Computed values

| crystal | space group | system | theory | remark | P 2p core-level shift relative to the perfect crystal [eV] |
|---|---|---|---|---|---|
| zinc-blende InP | F-43m | S on P's site next to a vacancy of In, charge -2, atom: P with 3 In at 2.52 to 2.53 Å, 2.2 Å from the defect | HSE06 ΔSCF on r²SCAN geometries | such values missed their lab check, which had only other elements; one k-point can split like atoms by about 0.3 eV | -1.05 |
| gallium(III) phosphide | - | Sb substituting for Ga (Sb_Ga), charge 0, atom: P with 3 Ga at 2.32 to 2.36 Å and 1 Sb at 2.63 Å, 2.6 Å from the defect | HSE06 ΔSCF on r²SCAN geometries | such values missed their lab check, which had only other elements; one k-point can split like atoms by about 0.3 eV | -0.54 |